DFT results

formula & symmetry & system & theory & result & experimental value \\
\hline
ordered Tl2Cd0.5Hg0.5SiS4 & P-42m & - & GW (G0W0@r2SCAN) & theoretical min. direct gap 2.083 eV; median optical transition energy 5.987 eV & - \\
Zn2HgS2Te & I-4m2 & at 3 GPa & DD-r2SCANH & theoretical min. direct gap 1.446 eV & - \\
H3Se2 & P1 & P = 3 GPa & HSE06+D3 & theoretical min. direct gap 3.561 eV; directionally averaged hole effective mass (harmonic mean) 0.895 m0 & - \\
Al3GaO4 & C2 & - & HSE06 & theoretical min. direct gap 3.704 eV; median optical transition energy 8.540 eV & - \\
K2CP2 & C2/m & - & HSE06 & theoretical min. direct gap 2.481 eV; directionally averaged hole effective mass (harmonic mean) 1.505 m0 & - \\
Rb3PoF & Pm-3m & - & HSE06 & theoretical min. direct gap 2.373 eV; directionally averaged hole effective mass (harmonic mean) 0.585 m0 & - \\
ordered Sr2Zn0.5Cd0.5Si2OS6 & P-4 & +3% strain along the [100] axis, no transverse cell relaxation & r²SCAN & theoretical min. direct gap 3.698 eV & - \\
Pb6CdSTe6 & R3m & - & MS2 & theoretical min. direct gap 0.705 eV & - \\
C19Cr2Fe3O19Sb2 & P-1 & - & TASK & theoretical min. direct gap 1.926 eV & - \\
CaTiN2 & Pmmn & - & DD-r2SCANH & theoretical min. direct gap 1.750 eV & - \\
Cs2SnCl2At2 & I4/mmm & P = 2 GPa & PBEsol & theoretical min. direct gap 1.035 eV & - \\
CaAu2GeS2Se2 & C2 & (100)-plane biaxial strain: -2.4% & r²SCAN & theoretical min. direct gap 1.802 eV & - \\
Mg3Hg4Se7 & R3m & ordered, space group R3m, 14% unlike pairs & HSE06 & theoretical min. direct gap 0.502 eV & - \\
stibnite (antimony trisulfide) & - & +1.5% strain along the [001] axis, no transverse cell relaxation & sX-LDA & theoretical min. direct gap 1.634 eV & unstrained Sb2S3 (Pnma): smallest direct gap 1.72 eV (single crystal, direct, optical absorption) \\
LiO2Br & P4_2/ncm & - & DD-RSH-CAM & theoretical min. direct gap 4.993 eV & - \\
Na3AsSe3 & R3c & - & r²SCAN & theoretical min. direct gap 2.180 eV & - \\
Ca3VN3 & Cmcm & - & HSE06 & theoretical min. direct gap 1.914 eV & - \\
W2SnS5Te & Cm & - & HSE06+D3 & theoretical min. direct gap 1.214 eV & - \\
BaSrLaTaO6 & Cm & -3% uniaxial strain along [001] & sX-LDA & theoretical min. direct gap 5.041 eV & - \\
Pb7S3Se3Te & R3m & - & MS-PBEl & theoretical min. direct gap 0.530 eV & - \\
ordered Sr0.5Ca0.5Mg2O3 & C2/m & (001)-plane biaxial strain: +0.5% & PBEsol & theoretical min. direct gap 3.252 eV & - \\
C6H8N2O2 & P21/c & +2.4% biaxial strain in the (001) plane & HSE06+D3(BJ) & theoretical min. direct gap 3.342 eV; directionally averaged hole effective mass (harmonic mean) 3.060 m0; strain energy Es 0.466 meV/atom; half-trace of the in-plane stress tensor (compression negative) 0.363 GPa & - \\
In2Al3As3Sb2 & Imm2 & +1.5% biaxial strain in the (001) plane, other dimensions held & HSE06 & theoretical min. direct gap 0.933 eV; strain energy Es 5.096 meV/atom; half-trace of the in-plane stress tensor (compression negative) 1.931 GPa & - \\
PbZn4Se5 & I-4m2 & - & TASK & theoretical min. direct gap 2.611 eV & - \\
Bi3NbO7 & C2221 & +1.6% biaxial strain in the (010) plane & DD-RSH-CAM & theoretical min. direct gap 3.571 eV & - \\
Sc2Se3 & Fddd & - & HSE06 & theoretical min. direct gap 1.502 eV & band gap 2.13 eV \\
C2HgN2 & I-42d & P = 6 GPa & HSE06+D3 & theoretical min. direct gap 5.920 eV; directionally averaged hole effective mass (harmonic mean) 2.187 m0 & - \\
Ca3Ga3Sn2VO14 & P321 & - & DD-r2SCANH & theoretical min. direct gap 3.959 eV; median optical transition energy 9.986 eV & - \\
NbF5 (niobium pentafluoride) & P4/n & P = 4.5 GPa & LDA & theoretical min. direct gap 5.059 eV & - \\
C6H8B2O4 & P-1 & - & HSE06+D3 & theoretical min. direct gap 4.456 eV & - \\
CsAgS3 & C2/c & (001)-plane biaxial strain: -1% & GW (G0W0@PBEsol) & theoretical min. direct gap 2.961 eV & - \\
CaZnOTe & P6_3mc & in the SrZnOTe lattice & GW (G0W0@PBEsol) & theoretical min. direct gap 2.577 eV & - \\